First-principles data

Crystal; Space group; Theory; Remark; Energy relative to the composition-weighted average of YZn and YHg in their Pm3̄m forms [meV per atom]
HgZnY₂; Fm3̄m; LDA; doubtful: it includes the strain energy of another functional's geometry; 6.942